1. NbSn2S4Se2 (C2/m), sheet, 3 layers: TM work function 5.5 eV
2. YInSn (P3m1): MACE-MPA-0 (machine-learned potential) lowest optical phonon at the zone centre (negative if imaginary) 103.5 cm⁻¹
3. Sc5In2Al (I4/mmm), (100)-oriented surface, 6.7 Å film: PBEsol work function 3.6 eV
4. monoclinic Y2MnNiO6 (C2/m), neutral manganese on the yttrium site, 40 atoms/cell: GAM net spin moment of the cell 24 μB, largest spin moment on one atom 3.835 μB
5. SrV2O6 (C2/c), (001) surface, 11.2 Å film: HSE06 electron affinity 3.4 eV
6. Y3PBi2 (P-3m1), (10-10)-oriented surface, 14.6 Å film: PBEsol density of states within about 0.2 eV of the Fermi level 0.402 states/eV per atom
7. Sc5AsTe5 (C2/m), (100)-oriented surface, 12.0 Å film: r2SCAN mean distance to the nearest neighbour 2.776 Å, distance between the film's outermost nuclei 10.65 Å, shortest distance between two atoms 2.608 Å
8. Yb5Cu2Cd (I4/mcm), neutral Cd on the Yb site (Cd_Yb) (14-fold site), 32-atom cell, from the pure elements: HSE06 (remark: doubtful: it includes the strain energy of another functional's geometry) formation energy -0.4 eV
9. Cu2SiS3 (Cmc21), (110)-oriented surface, 5.4 Å film: PET-OMAD-S (machine-learned potential) surface energy 0.4 J/m²
10. BaYMnS4 (P21/m), K at the Ba position (K_Ba), 1 in 4: PBEsol substitution energy 2.3 eV
11. La2Ir4ZnGe3 (P-4m2), Hg substituting for Zn, 1 in 4: HSE06 density of states within about 0.4 eV of the Fermi level 0.430 states/eV per atom
12. Ni3Al (Pmmn), (100)-oriented surface, 4.0 Å film: r2SCAN work function 4.9 eV
13. KIn2ClBr2 (I4/mmm), neutral K vacancy (V_K), 30-atom cell, from the pure elements: PBEsol formation energy 2.7 eV
14. Zr3AlN (Cmcm), Ta at the Zr position (Ta_Zr) (14-fold site), 1 in 18: r2SCAN substitution energy 0.8 eV
15. Mn3Co, (0001) film, about 8 Å thick, with Ru for the outermost Co: PBEsol mean distance to the nearest neighbour 2.316 Å, height between the outermost atoms 6.157 Å, distance from a replaced site to the nearest atom of the rest of the film 2.464 Å
16. Cu4AlGa3O8 (C2/m): r2SCAN energy of mixing from CuAlO2 and CuGaO2 in the P63/mmc structure 6.921 meV/atom
17. Pd2Sn (P-62m), neutral Sn vacancy (V_Sn) (9-fold site), 27-atom cell, Sn-rich: r2SCAN formation energy 2.6 eV
18. SrMg4AgZn2 (R-3m): HSE06 bulk modulus 34 GPa
19. MgHg2ZnS4 (R3m), (11-20)-oriented surface, 8.0 Å film: HSE06 mean distance to the nearest neighbour 2.385 Å, distance between the film's outermost nuclei 6.736 Å, shortest distance between two atoms 2.280 Å
20. SrLa2Ag2Al7 (C2/m), neutral Ag vacancy (V_Ag), 36-atom cell: HSE06 density of states within about 0.4 eV of the Fermi level 0.393 states/eV per atom
21. Sc2HfGa (P4/mmm), (110) surface, 4.5 Å film: MS-PBEl work function 3.5 eV
22. cubic CdS (F-43m), Pt at the Cd position (Pt_Cd), 1 in 16: PBEsol net spin moment of the cell 2 μB, largest spin moment on one atom 0.721 μB
23. Cu2CdSnS2Se2 (Fmm2), Bi at the Sn position (Bi_Sn), 1 in 4: rMS-RPBEl calculated gap between filled and empty levels 0.000 eV
24. Y3Cu4SiGe3 (Imm2): SevenNet-0 (machine-learned potential) bulk modulus 103 GPa